When MoO2Br2 adsorbed on a full inhibitor layer of (dimethylamino)trimethylsilane (bound by SiMe3(NMe2) + H* → SiC3H9* + C2H7N; 2.8 per nm²), less one molecule per cell, on amorphous SiO2 surface bearing 4.1 OH groups per nm² (surface cell area 1.45 nm²) is calculated with r²SCAN+rVV10 (remark: one patch of a glass that a learned potential made; the slab has a lower form), the shortest distance from the molecule's O to the surface's Si is 3.19 Å, the height of the precursor's Mo above the undisturbed layer's top heavy atom is 0.1 Å and the net Bader charge of the adsorbed molecule is 0.00 e.